[optB88-vdW//rev-vdW-DF2] reaction CH3CCCCH* + O* → CH2CCCCH* + OH* on the Mo(110) surface (remark: not checked against measurements): reaction energy (each species adsorbed separately) = 1.18 eV
[RPBE//rev-vdW-DF2] the reaction Ta((CH3)3CN)(N(CH3)2)3* + H* → Ta((CH3)3CN)(N(CH3)2)2* + HN(CH3)2* on Al-terminated Al3Ta(110) (remark: this method puts whole depositions too far uphill): reaction energy (each species adsorbed separately) = -1.23 eV